{"compound": "VGe2", "space_group": "No. 139", "system": "neutral interstitial B atom, supercell of 27 atoms", "method": "v2-sregTM", "density of states within about 0.4 eV of the Fermi level [states/eV per atom]": 0.414}
{"compound": "Ca3Gd4O9", "space_group": "R3", "system": "Bi substituting for Ca (site 3 of 3), 1 in 6", "method": "r2SCAN", "remark": "doubtful: it includes the strain energy of another functional's geometry", "substitution energy [eV]": 5.13}
{"compound": "Sr2MgPd4Sb3", "space_group": "No. 115", "method": "r2SCAN", "density of states within about 0.4 eV of the Fermi level [states/eV per atom]": 0.402}
{"compound": "Bi6Se2S4Te3", "space_group": "No. 8", "method": "PBEsol0", "remark": "doubtful: it includes the strain energy of another functional's geometry", "energy of mixing from Bi2Se2Te and Bi2S2Te in the R-3m structure [meV/atom]": 0.620}
{"compound": "Cr2Pd9Zn", "space_group": "No. 123", "system": "Mo-on-Cr substitution, on 1 of 8 sublattice sites", "method": "PBEsol", "remark": "not the ground state", "substitution energy [eV]": -0.54}
{"compound": "RhBiS", "space_group": "No. 198", "method": "HSE06", "formation energy [eV/atom]": -0.59}
{"compound": "Sc2ZrO", "space_group": "No. 194", "system": "(10-10) facet, thickness t = 13.6 Å", "method": "PBEsol", "density of states within about 0.2 eV of the Fermi level [states/eV per atom]": 0.940}
{"compound": "Au3In2Sn", "system": "slab model of the (010) surface, ~8 Å thick, indexed on the ordered crystal's axes, outermost In replaced by Ag", "method": "PBEsol", "work function [eV]": 4.50}
{"compound": "CaAl2Te4", "system": "slab model of the (100) surface, ~12 Å thick, indexed on the ordered crystal's axes, outermost Te replaced by S", "method": "MS-B86bl", "electron affinity [eV]": 3.39}
{"compound": "In6AlP7", "space_group": "No. 5", "system": "Pb-on-In substitution (site 3 of 3), on 1 of 12 sublattice sites", "method": "PBEsol", "remark": "doubtful: it relaxed to a cell whose proportions differ from the given one's by over 8%", "net spin moment of the cell [μB]": 0.906, "largest spin moment on one atom [μB]": 0.105}
{"compound": "Ca3AsP2", "space_group": "No. 189", "system": "Ga-on-As substitution, on 1 of 6 sublattice sites", "method": "PBEsol", "substitution energy [eV]": 1.92}
{"compound": "LaMnTiGe2", "space_group": "No. 119", "system": "(100) facet, thickness t = 8.1 Å", "method": "r2SCAN", "remark": "doubtful", "work function [eV]": 3.86}
{"compound": "ZrPd2Au", "space_group": "No. 139", "method": "PET-MAD-S 1.6 (machine-learned potential)", "lowest optical phonon at the zone centre (negative if imaginary) [cm⁻¹]": 111.0}
{"compound": "Mo2Ir3Co3", "space_group": "No. 38", "method": "PBEsol", "density of states within about 0.4 eV of the Fermi level [states/eV per atom]": 0.807, "spin polarisation near the Fermi level [%]": 3.29, "largest spin moment on one atom [μB]": 0.596}
{"compound": "Ti6PdAu", "space_group": "No. 200", "system": "Pt-on-Pd substitution, on 1 of 4 sublattice sites", "method": "HSE12", "density of states within about 0.4 eV of the Fermi level [states/eV per atom]": 0.702}
{"compound": "ordered Ag3In0.5Al0.5", "space_group": "No. 148", "system": "Mg-on-In substitution, on 1 of 4 sublattice sites", "method": "HISS", "density of states within about 0.4 eV of the Fermi level [states/eV per atom]": 0.237}
{"compound": "TaRuCu2Pt2", "space_group": "No. 44", "method": "LDA", "remark": "doubtful: it includes the strain energy of another functional's geometry", "formation energy [eV/atom]": -0.10}
{"compound": "V3CrRh20", "space_group": "No. 42", "method": "r2SCAN", "formation energy [eV/atom]": -0.19}
{"compound": "ordered MgS0.25Te0.75", "space_group": "No. 31", "system": "Sb-on-S substitution, on 1 of 4 sublattice sites", "method": "PBEsol", "substitution energy [eV]": 3.60}
{"compound": "ordered In0.6Ga0.4P0.2Sb0.8", "space_group": "No. 44", "method": "PET-OMAD-S (machine-learned potential)", "bulk modulus [GPa]": 48}
{"compound": "Hg3ZnSe4", "space_group": "I-42m", "system": "(100) surface, 9.0 Å film", "method": "HSE06", "ionization potential [eV]": 6.53}
{"compound": "Na5HCl4", "space_group": "No. 166", "method": "r2SCAN", "hole mass (harmonic mean over directions) [m_e]": 2.900}
{"compound": "HfSSe", "space_group": "C2/m", "method": "r2SCAN+D3(BJ)", "lattice constant a [Å]": 25.02, "lattice constant b [Å]": 3.694, "lattice constant c [Å]": 6.381, "density [g/cm³]": 6.711, "mean distance to the nearest neighbour [Å]": 2.580, "β of the conventional cell [°]": 103.7}
{"compound": "Co6Mg3AlSi2", "space_group": "No. 71", "method": "WC", "density of states within about 0.4 eV of the Fermi level [states/eV per atom]": 0.408}
{"compound": "ordered In0.6Ga0.4P0.4Sb0.6", "space_group": "No. 160", "method": "r2SCAN", "lattice constant a [Å]": 4.332, "lattice constant c [Å]": 53.40, "density [g/cm³]": 5.231, "mean distance to the nearest neighbour [Å]": 2.613, "shortest distance between two atoms [Å]": 2.544}
{"compound": "HfSnPt2Se8", "space_group": "No. 12", "system": "neutral antisite Hf on the Pt sublattice, pure-element reservoirs, 24-atom supercell", "method": "optB88-vdW", "formation energy [eV]": -2.28}
{"compound": "Sc3RhPt3", "space_group": "No. 148", "system": "Pd-on-Rh substitution (14-fold site), on 1 of 4 sublattice sites", "method": "r2SCAN", "density of states within about 0.4 eV of the Fermi level [states/eV per atom]": 0.466}
{"compound": "Sn3GeRuP4", "space_group": "No. 1", "method": "HSE06", "density [g/cm³]": 5.810, "mean distance to the nearest neighbour [Å]": 2.433, "lattice constant a [Å]": 5.304, "lattice constant b [Å]": 6.005, "lattice constant c [Å]": 6.661, "mean distance from Ge to its 4 nearest neighbours [Å]": 2.450}
{"compound": "ZrSnSSe3", "space_group": "No. 1", "method": "r2SCAN+D3(BJ)", "density of states within about 0.4 eV of the Fermi level [states/eV per atom]": 0.236}
{"compound": "BaAgCuSb2", "space_group": "P4/nmm", "system": "(100) surface, 9.4 Å film", "method": "HSE06", "density of states within about 0.2 eV of the Fermi level [states/eV per atom]": 0.373}
{"compound": "MgCoCuO3", "space_group": "Pmn21", "method": "r2SCAN", "remark": "doubtful: the cell and its end members may not have kept one structure", "energy of mixing from MgCu2O3 and MgCo2O3 in the Pmmn structure [meV/atom]": 15.85}
{"compound": "NaLuRuH6", "space_group": "No. 216", "system": "neutral Lu monovacancy, supercell of 36 atoms", "method": "r2SCAN", "net spin moment of the cell [μB]": 2.999, "largest spin moment on one atom [μB]": 0.616}